At the hybrid DFT (HSE06) level, AuLu2O2I3 (P-1, no. 2) shows a calculated electronic band gap of 3.2 eV.

According to DFT (r2SCAN), Pt3Na2Si5 (Ibam, no. 72) has a volumetric mass density of 7.63 g/cm³, a formation energy ΔE_cp relative to the most competing phases of 46 meV per atom, an E_coh of 4.76 eV per atom and a DOS(E_F) of 0.38 per eV per atom.

According to DFT (r2SCAN), Mn2FeIr5 (P4/mmm) has a volumetric mass density of 17.08 g/cm³, a formation energy ΔE_cp relative to the most competing phases of 50 meV per atom, an E_coh of 6.09 eV per atom and a DOS(E_F) of 0.78 per eV per atom.

At the DFT (r2SCAN) level, Y3C4S (Immm, no. 71) shows a total magnetic moment per atom of 0.0 μ_B/atom.

According to r²SCAN+rVV10, Ac3SbSe3 (C2, no. 5) has a volumetric mass density of 7.97 g/cm³, a formation energy ΔE_cp relative to the most competing phases of -3 meV per atom and an E_coh of 5.34 eV per atom.

At the DFT (r2SCAN) level, IrY2Ge6 (Amm2, no. 38) shows a heat of formation of -0.5 eV per atom.

At the r²SCAN+U+rVV10 level, FeHPO4 (P2_1, no. 4) shows a heat of formation of -1.9 eV per atom.

According to hybrid DFT (HSE06), TcWK2O6 (P4/mmm, no. 123) has a cell volume per atom of 12 Å³ per atom.